Calculated properties

[GFN1-xTB (tight binding)] Mo₃WSSe₇ (P3m1, #156), at 3 GPa: lowest optical phonon at the zone centre (negative if imaginary) = 18.73 cm⁻¹
[HSE06] RhFe₂ (Fd-3m, #227): lowest optical phonon at the zone centre (negative if imaginary) = -57.15 cm⁻¹
[r2SCAN] MgCN2 (P63/mmc): lowest optical phonon at the zone centre (negative if imaginary) = 38.12 cm⁻¹, mean lattice thermal conductivity at 300 K = 24.37 W/(m K), lattice thermal conductivity across the c axis at 300 K = 24.02 W/(m K), lattice thermal conductivity along the c axis at 300 K = 25.07 W/(m K), mean lattice thermal conductivity at 300 K with a single isotope of each element = 25.23 W/(m K)
[r2SCAN+D3(BJ)] 2H-TaS₂ (P6₃/mmc, #194), (0001) biaxial strain, ε = +1.5%: lowest optical phonon at the zone centre (negative if imaginary) = 25.84 cm⁻¹
[PBEsol] PbNb2O6 (C2/m): lowest optical phonon at the zone centre (negative if imaginary) = 55.84 cm⁻¹, mean electronic relative permittivity = 5.266, long-wavelength refractive index (mean over directions) = 2.295; vs experiment: PbNb2O6 (changbaiite (trigonal), R3m): refractive index = 2.476 (at 589 nm, in the basal plane)
[MACE-MPA-0 (machine-learned potential)] AlZr₂ (I4/mcm, #140), under uniaxial strain of +4.5% in the [100] direction, other dimensions fixed: lowest optical phonon at the zone centre (negative if imaginary) = 27.07 cm⁻¹
[PET-MAD-S 1.6 (machine-learned potential)] K2PbGeBr6 (R3), at 6 GPa: lowest optical phonon at the zone centre (negative if imaginary) = 33.31 cm⁻¹
[LDA] CaRbH₂F (P4/mmm, #123): lowest optical phonon at the zone centre (negative if imaginary) = 64.57 cm⁻¹
[HISS] Cu₂ThK₂S₄ (C2/m, #12), at 1.5 GPa: lowest optical phonon at the zone centre (negative if imaginary) = 76.04 cm⁻¹
[PET-OMat-S (machine-learned potential)] Pd8Te (I4/mmm), +2% uniaxial strain along [001]: lowest optical phonon at the zone centre (negative if imaginary) = 52.55 cm⁻¹
[PBEsol] Ga₃Ni₄Ge (P4/mmm, #123): lowest optical phonon at the zone centre (negative if imaginary) = 66.59 cm⁻¹
[PET-OMat-S (machine-learned potential)] InNb₄GeN₂ (P-6m2, #187): lowest optical phonon at the zone centre (negative if imaginary) = 77.84 cm⁻¹